Compound & Symmetry & Case & Functional & Remark & Isotropic component of the aluminum-27 hyperfine interaction [MHz] & ²⁷Al dipolar hyperfine coupling b (A_∥ = a_iso + 2b) [MHz] \\
\hline
wurtzite aluminum nitride & P6₃mc, No. 186 & aluminum-site cadmium, charge +1, spin 1, about C1 symmetry, nucleus: Al with 4 N at 1.88 to 1.89 Å, 3.81 Å from the atom with the most spin & r²SCAN on HSE06 geometries & rough, as it's sensitive to the k-mesh; the isotropic part lacks core polarization & -8.00 & 0.76 \\
sapphire (alumina) & - & aluminum-site ruthenium, charge 0, spin 1/2, about C3 symmetry, nucleus: Al with 6 O at 1.84 to 2.02 Å, 2.67 Å from the atom with the most spin & PBEsol on HSE06 geometries & the isotropic part lacks core polarization & 6.05 & 1.04 \\